Computed values

PET-MAD-S 1.6 (machine-learned potential) run on CaZnHf2N4 (Cmcm), lutetium on the calcium site, substitution level 1/4 finished: substitution energy E_sub = -0.35 eV
r2SCAN run on Heusler Zr2TiAl, scandium on the zirconium site, substitution level 1/16 finished: a = 6.859 Å, mean distance between the dopant and its 8 nearest neighbours = 2.987 Å, ΔV/V (per-atom volumes) = 0.073 %